First-principles data

a-Ga-Zn-O (cation ratio Ga:Zn = 1:2), O atom (neighbours Zn at 1.92 Å (which has 4 O), Zn at 1.93 Å (4 O), Zn at 2.02 Å (3 O), Zn at 2.06 Å (5 O); 3.53 Å from the defect) at an O vacancy (charge 0; the missing O was bonded to 1 Ga and 3 Zn; nearest metals Zn at 1.7 Å, Zn at 1.8 Å, Zn at 1.9 Å, Ga at 3.0 Å and Zn at 3.2 Å), broadening width 1 eV, energies corrected to reproduce the experimental peak in ZnO by LAK with a full core hole on r2SCAN geometries (remark: not checked against measurements; a learned potential made the glass; includes a lasting rearrangement of the glass) => O K-edge absorption cross section at the 1st of 2 peaks 1.15 Mb, O K-edge XANES peak height (absolute cross section, 2nd of 2 peaks) 0.44 Mb
a-In-Zn-O (cation ratio In:Zn = 5:1), O atom (neighbours In at 2.18 Å (which has 6 O), In at 2.23 Å (5 O), In at 2.28 Å (6 O), In at 2.29 Å (6 O)), sample 5, generated by quenching, no defect introduced, smeared by 1 eV, energy axis anchored to the peak position measured for ZnO by r2SCAN with half a core hole (remark: not checked against measurements; a learned potential made the glass) => O K-edge absorption cross section at the 1st of 3 peaks 1.22 Mb, O K-edge XANES peak height (absolute cross section, 2nd of 3 peaks) 0.89 Mb, photoabsorption cross-section σ at the 3rd of 3 O K-edge peaks 0.45 Mb